With DFT-LDA, we obtain for cation-anion co-doped Hf<sub>0.5</sub>Zr<sub>0.5</sub>O<sub>2</sub> (Y on 12.5% of metal sites, F on 6.25% of anion sites) in the antipolar orthorhombic Pbca phase (fully relaxed, single Hf<sub>14</sub>Zr<sub>14</sub>Y<sub>4</sub>O<sub>60</sub>F<sub>4</sub> SQS) (remark: not checked against measurements) an energy difference from the polar Pca2_1 phase, E − E(Pca2_1) of -11.9 meV per formula unit.
Calculations on tetragonal (P42/nmc) Hf0.5Zr0.5O2 with Se on 3.12% of the anion sites (stress-free, one quasi-random Hf16Zr16O62Se2 cell) with r²SCAN (remark: the same calculation in r2SCAN+rVV10 missed its lab check; the tetragonal cell is distorted, and is tetragonal only on average) yield an energy difference from the polar Pca2_1 phase, E − E(Pca2_1) of 22.6 meV per formula unit.
Calculations on cation-anion co-doped m-HfO<sub>2</sub> (P21/c), Gd on 6.25% of cation sites, F on 3.12% of anion sites (fully relaxed, single Hf<sub>30</sub>Gd<sub>2</sub>O<sub>62</sub>F<sub>2</sub> SQS) with DFT-LDA (remark: not checked against measurements) yield an energy difference from the polar Pca2_1 phase, E − E(Pca2_1) of -38.3 meV per formula unit.
Calculations on tetragonal P42/nmc HfO<sub>2</sub> with Pr substituting 12.5% of the cation sites and charge-compensating vacancies on 3.12% of the O sites (fully relaxed, single Hf<sub>28</sub>Pr<sub>4</sub>O<sub>62</sub> SQS) with r2SCAN+rVV10 (remark: this method missed its lab check; the polar phase is strongly distorted; the tetragonal cell is distorted, and is tetragonal only on average) yield an energy difference from the polar Pca2_1 phase, E − E(Pca2_1) of -10.7 meV per formula unit.
Calculations on cation-anion co-doped m-Hf<sub>0.5</sub>Zr<sub>0.5</sub>O<sub>2</sub> (P21/c), Sc on 3.12% of cation sites, H on 1.56% of anion sites (fully relaxed, single Zr<sub>16</sub>Hf<sub>15</sub>ScO<sub>63</sub>H SQS) with DFT-LDA (remark: not checked against measurements) yield an energy difference from the polar Pca2_1 phase, E − E(Pca2_1) of -45.8 meV per formula unit.
With GGA-PBEsol, we obtain for Al-W co-doped m-ZrO<sub>2</sub> (P21/c), 6.25 cat% Al and 3.12 cat% W (fully relaxed, single Zr<sub>29</sub>Al<sub>2</sub>WO<sub>64</sub> SQS) (remark: not checked against measurements) an energy difference from the polar Pca2_1 phase, E − E(Pca2_1) of -46.5 meV per formula unit.